Simulation summary

BiSbSe2I2 [Pmc21], sheet, 1 layer; HSE06@PBE; calculated direct gap Eg,dir 2.215 eV
Sr₂HfZrO₆ [P2₁/c], (001)-oriented surface, 5.9 Å thin film; r²SCAN+rVV10; electron affinity χ 1.6 eV
Sn2Si [Imma], As substituting for Sn (next to 4 Sn), 1 in 20; r2SCAN; average DOS within approximately ±0.4 eV of the Fermi level 0.133 states/eV per atom
MgCdZn₂O₄ [P3m1], (11-20)-oriented surface, 6.7 Å thin film; MACE-MPA-0 (machine-learned potential); surface energy per unit area 0.8 J m⁻²
Ta₃VO₁₀ [Amm2], neutral O vacancy (site 5 of 6), supercell size: 28 atoms, reference: pure elements; PBE; formation energy E_f 4.5 eV
NbVAs4 [Cm]; PET-OMat-S (machine-learned potential); bulk modulus B 109 GPa
ZnNiTe₂ [P-3m1], (10-10)-oriented surface, 11.0 Å thin film; r2SCAN (remark: doubtful: it includes the strain energy of another functional's geometry); surface energy per unit area 0.2 J m⁻²
L12 AuCu₃ [Pm-3m]; PBEsol (remark: doubtful); Fermi velocity averaged over the Fermi surface 8.274 10⁵ m/s
W₄S₃Te₅ [Pm], substitutional Ta on the W site (site 3 of 4), 12.5% Ta doping; r²SCAN+D3(BJ); lattice constant a 6.026 Å; lattice parameter b 3.357 Å; cell parameter along the c axis 14.31 Å; mean dopant-site bond length (CN = 8) 2.736 Å; atomic volume change ΔΩ/Ω0 0.501 %
Au (gold) [I4/mmm], (100)-oriented surface, 11.9 Å thin film; RPBE; vacuum work function 4.7 eV; vs experiment: Au (fcc, Fm-3m): work function = 5.22 eV (single crystal, (100) face)
TaC [P63mc]; PBEsol; average DOS within approximately ±0.4 eV of the Fermi level 0.355 states/eV per atom
Ta2PdS6 [C2/m]; PET-MAD-S 1.6 (machine-learned potential) (remark: doubtful: it includes the strain energy of another functional's geometry); enthalpy of formation -1.0 eV atom⁻¹
ZrTiSi₂ [Pmn2₁], (100)-oriented surface, 7.4 Å thin film; PW91 (remark: doubtful: it includes the strain energy of another functional's geometry); surface energy per unit area 1.8 J m⁻²
chalcopyrite CGSe, (110)-oriented surface, 10.1 Å thin film; HSEsol; calculated direct gap Eg,dir 1.869 eV; vs experiment: bulk CuGaSe2 (chalcopyrite, I-42d): band gap = 1.68 eV (300 K)
SnGe6C [P3m1], neutral Ge vacancy (site 6 of 6), 32-atom cell; SCAN; average DOS within approximately ±0.4 eV of the Fermi level 0.139 states/eV per atom
tetragonal lithium indate, (110)-oriented surface, 4.6 Å thin film; rVV10 (remark: doubtful: it includes the strain energy of another functional's geometry); surface energy per unit area 1.7 J m⁻²